Relaxed structures from a DFT study of IrF6 adsorbed on Ir(111) precovered with 4.8 C2H5 per nm²

They can include metastable forms and reference structures, such as a clean host or a free molecule. Learned potentials proposed many of the starting structures, and made any amorphous part.

A slab (C10F6H25Ir97, net moment 0.9 μB), relaxed in rev-vdW-DF2 with the first 64 atoms held:
138
Lattice="10.9144 0 0 -5.4572 9.4522 0 0 0 30" pbc="T T F"
Ir 1.364 0.788 6
Ir 4.093 0.788 6
Ir 6.822 0.788 6
Ir 9.55 0.788 6
Ir 0 3.151 6
Ir 2.729 3.151 6
Ir 5.457 3.151 6
Ir 8.186 3.151 6
Ir -1.364 5.514 6
Ir 1.364 5.514 6
Ir 4.093 5.514 6
Ir 6.822 5.514 6
Ir -2.729 7.877 6
Ir 0 7.877 6
Ir 2.729 7.877 6
Ir 5.457 7.877 6
Ir 0 0 8.228
Ir 2.729 0 8.228
Ir 5.457 0 8.228
Ir 8.186 0 8.228
Ir -1.364 2.363 8.228
Ir 1.364 2.363 8.228
Ir 4.093 2.363 8.228
Ir 6.822 2.363 8.228
Ir -2.729 4.726 8.228
Ir 0 4.726 8.228
Ir 2.729 4.726 8.228
Ir 5.457 4.726 8.228
Ir -4.093 7.089 8.228
Ir -1.364 7.089 8.228
Ir 1.364 7.089 8.228
Ir 4.093 7.089 8.228
Ir 0 1.575 10.456
Ir 2.729 1.575 10.456
Ir 5.457 1.575 10.456
Ir 8.186 1.575 10.456
Ir -1.364 3.938 10.456
Ir 1.364 3.938 10.456
Ir 4.093 3.938 10.456
Ir 6.822 3.938 10.456
Ir -2.729 6.301 10.456
Ir 0 6.301 10.456
Ir 2.729 6.301 10.456
Ir 5.457 6.301 10.456
Ir -4.093 8.665 10.456
Ir -1.364 8.665 10.456
Ir 1.364 8.665 10.456
Ir 4.093 8.665 10.456
Ir 1.364 0.788 12.684
Ir 4.093 0.788 12.684
Ir 6.822 0.788 12.684
Ir 9.55 0.788 12.684
Ir 0 3.151 12.684
Ir 2.729 3.151 12.684
Ir 5.457 3.151 12.684
Ir 8.186 3.151 12.684
Ir -1.364 5.514 12.684
Ir 1.364 5.514 12.684
Ir 4.093 5.514 12.684
Ir 6.822 5.514 12.684
Ir -2.729 7.877 12.684
Ir 0 7.877 12.684
Ir 2.729 7.877 12.684
Ir 5.457 7.877 12.684
Ir 2.757 0.001 14.907
Ir 4.105 2.342 14.922
Ir -1.355 2.361 14.924
Ir 1.369 2.358 14.926
Ir 6.811 2.351 14.89
Ir -2.714 4.731 14.93
Ir 0.003 4.707 14.925
Ir 2.72 4.71 14.908
Ir 5.461 4.734 14.884
Ir -1.353 7.099 14.885
Ir 1.358 7.099 14.903
Ir 4.095 7.079 14.89
Ir 6.814 7.08 14.889
Ir -5.44 9.447 14.92
Ir 0.01 9.445 14.924
Ir 2.717 9.439 14.907
Ir 8.177 1.556 17.041
Ir 6.799 3.947 17.036
Ir 4.102 3.952 17.041
Ir 2.731 6.284 17.047
Ir -4.119 8.684 17.038
Ir -0.021 1.559 17.102
Ir 2.757 1.583 17.096
Ir 1.356 3.948 17.115
Ir -2.719 6.269 17.065
Ir 0.003 6.278 17.057
Ir 4.076 8.656 17.058
Ir 5.493 1.589 17.181
Ir -1.423 3.932 17.217
Ir 5.431 6.316 17.215
Ir -1.372 8.628 17.157
Ir 1.368 8.621 17.212
H -2.698 6.859 18.869
C -2.444 8.005 18.854
H -3.494 8.491 18.91
F 2.811 1.534 19.234
F 0.107 1.359 19.275
C 5.677 1.805 19.295
C -1.76 3.644 19.309
F 1.415 3.925 19.302
C 5.299 6.471 19.343
C 1.494 8.402 19.328
H 4.237 8.404 19.299
H 8.335 2.914 19.43
H 2.534 6.463 19.407
H 4.438 3.586 19.533
H 6.202 3.901 19.523
H 6.685 1.471 19.576
H -0.844 3.126 19.583
H 4.547 5.724 19.625
H 4.95 1.089 19.694
H 6.264 6.117 19.733
H 0.788 6.358 19.663
H 0.564 8.837 19.706
H 2.318 9.052 19.656
C 5.423 3.184 19.844
C 1.666 6.997 19.859
C 4.954 7.823 19.938
H -2.928 5.309 20.127
H -1.152 5.552 20.136
H 5.813 8.485 20.093
C -1.955 4.812 20.245
C -1.889 8.201 20.265
H -0.942 7.664 20.388
Ir 1.443 2.282 20.474
H -1.746 9.267 20.476
H 4.447 7.708 20.913
H 5.41 3.173 20.951
H 1.844 6.994 20.952
H -2.603 7.824 21.013
H -1.899 4.433 21.281
F 1.512 0.676 21.515
F 2.793 3.113 21.537
F 0.118 2.975 21.653
